Calculated properties

## rutile TiO2, clean (110) surface, ordered monolayer of the sulfonic acid C10H5F17O3S (R-SO3H → RSO3* + H*, R = 1H,1H,2H,2H-perfluorodecyl, H* on a surface anion)
optB88-vdW on rev-vdW-DF2 geometries results
remark: not checked against measurements; sensitive to the slab's thickness; a small difference, which magnifies errors
grafting energy per additional molecule between grafting densities of 2.09 and 2.61 nm⁻² (negative = favourable): -3.3 eV
grafting energy per additional molecule between grafting densities of 2.61 and 3.49 nm⁻² (negative = favourable): -1.8 eV

## bare Rh(111), ordered monolayer of the thiol C11H25NS (R-SH → RS* + ½ H2, R = 11-aminoundecyl)
r2SCAN+rVV10 on rev-vdW-DF2 geometries results
remark: not checked against measurements; a small difference, which magnifies errors
grafting energy per additional molecule between grafting densities of 4.02 and 4.60 nm⁻² (negative = favourable): -2.6 eV
grafting energy per additional molecule between grafting densities of 4.60 and 5.36 nm⁻² (negative = favourable): -1.9 eV

## clean Al(111), ordered monolayer of the thiol C4H10S (R-SH → RS* + ½ H2, R = butyl)
rev-vdW-DF2 results
remark: not checked against measurements; a thicker slab binds a little more weakly; a small difference, which magnifies errors
grafting energy per additional molecule between grafting densities of 3.63 and 4.15 nm⁻² (negative = favourable): -1.3 eV
grafting energy per additional molecule between grafting densities of 4.15 and 4.84 nm⁻² (negative = favourable): -1.1 eV

## bare monoclinic HfO2(-111), ordered monolayer of the carboxylic acid C8H8O2 (R-COOH → RCOO* + H*, R = benzyl, H* on a surface anion)
optB88-vdW on rev-vdW-DF2 geometries results
remark: not checked against measurements; a small difference, which magnifies errors
grafting energy per additional molecule between grafting densities of 2.29 and 4.58 nm⁻² (negative = favourable): -1.8 eV

## rutile SnO2, clean (110) surface, ordered monolayer of the phosphonic acid C7H9O3P (R-PO(OH)2 → RPO3H* + H*, R = benzyl, H* on a surface anion)
rev-vdW-DF2 results
remark: not checked against measurements; sensitive to the slab's thickness; a small difference, which magnifies errors; at one density or more, a proton has passed between the heads, so the equation gives their average form; at one density or more, protons moved, so the layer isn't quite the equation's product
grafting energy per additional molecule between grafting densities of 2.33 and 3.11 nm⁻² (negative = favourable): -2.2 eV

## clean wurtzite ZnO(10-10), ordered monolayer of the carboxylic acid C7H5F9O2 (R-COOH → RCOO* + H*, R = 1H,1H,2H,2H-perfluorohexyl, H* on a surface anion)
r2SCAN+rVV10 on rev-vdW-DF2 geometries results
remark: not checked against measurements; a small difference, which magnifies errors
grafting energy per additional molecule between grafting densities of 1.99 and 2.39 nm⁻² (negative = favourable): -2.2 eV
grafting energy per additional molecule between grafting densities of 2.39 and 2.98 nm⁻² (negative = favourable): -3.3 eV

## bare Re(0001), ordered monolayer of the amine C4H11N (R-NH2 → RNH2*, R = butyl)
optB88-vdW on rev-vdW-DF2 geometries results
remark: not checked against measurements; a small difference, which magnifies errors
grafting energy per additional molecule between grafting densities of 3.81 and 4.36 nm⁻² (negative = favourable): -0.6 eV
grafting energy per additional molecule between grafting densities of 4.36 and 5.08 nm⁻² (negative = favourable): -1.2 eV

## bare RuO2(110), ordered monolayer of the sulfonic acid C12H26O3S (R-SO3H → RSO3* + H*, R = dodecyl, H* on a surface anion)
r2SCAN+rVV10 on rev-vdW-DF2 geometries results
remark: not checked against measurements; r2SCAN+rVV10's magnetism here may be an artefact; a small difference, which magnifies errors; at one density or more, without spin, though the layer may be magnetic
grafting energy per additional molecule between grafting densities of 2.55 and 3.40 nm⁻² (negative = favourable): -2.1 eV